Calculated properties

pristine (0001) facet of α-phase Al<sub>2</sub>O<sub>3</sub>, surface O atom (bonded to 2 Al, and to C of the adsorbate; 0.2 Å above the adsorbate-free surface's top heavy atom) beside intact adsorbed CF3COOH, surface concentration Γ = 0.73 nm⁻² by HSE06 ΔSCF on r²SCAN+rVV10 geometries (remark: its lab check passed, but had no case like this; at best metastable, as a reacted form is lower; a bond of the surface opens) → O 1s BE (vs. E<sub>vac</sub> of the adsorbate-free surface, one-point calibration to experiment) 536.88 eV, O 1s core-level shift with respect to the substrate line 1.64 eV
OH-terminated m-HfO<sub>2</sub>(001) (7.6 bridging OH nm⁻²), surface O atom (bonded to 4 Hf; 2.8 Å below the surface's top heavy atom; one of 8 alike) by HSE06 ΔSCF on r²SCAN+rVV10 geometries (remark: its lab check passed, but had no case like this) → O 1s photoelectron peak position on a vacuum-referenced binding-energy scale calibrated with one experimental line 535.72 eV, O 1s core-level shift with respect to the substrate line 0.41 eV
α-cristobalite SiO2(101) with 4.9 single silanols per nm², surface O atom (bonded to H and Si, and to Al of the adsorbate; 0.1 Å below the adsorbate-free surface's top heavy atom) beside the adsorbed product of the step O-AlEt2* + NH3 → O-AlEt(NH2)* + C2H6 (earlier: AlEt3 monomer binds at O-H and loses Et as C2H6), coverage 0.61 per nm² by PBEsol ΔSCF on r²SCAN+rVV10 geometries (remark: its lab check passed, but had no case like this; the product may have lower forms) → O 1s BE (vs. E<sub>vac</sub> of the adsorbate-free surface, one-point calibration to experiment) 539.91 eV, O 1s core-level shift with respect to the substrate line 1.96 eV
amorphous InGaZnO4 with 6.9 OH per nm², surface O atom (bonded to H and Ga, and to Zr of the adsorbate; 0.9 Å below the adsorbate-free surface's top heavy atom) beside intact adsorbed Zr(NMe2)4, coverage 0.86 per nm² by PBEsol ΔSCF on r²SCAN+rVV10 geometries (remark: its lab check passed, but had no case like this; one small patch, and a learned potential made the glass; the surface is metastable, as it has a lower form; at best metastable, as a reacted form is lower) → O 1s BE (vs. E<sub>vac</sub> of the adsorbate-free surface, one-point calibration to experiment) 536.11 eV, O 1s core-level shift with respect to the substrate line 1.47 eV
SiO<sub>2</sub> on (001)-oriented Si, mean line of the regular O atoms inside the amorphous SiO2 in a stack by HSE06 ΔSCF (remark: one small model of the interface) → E<sub>B</sub>(O 1s) relative to the Si VBM, calibrated with one experimental line 532.30 eV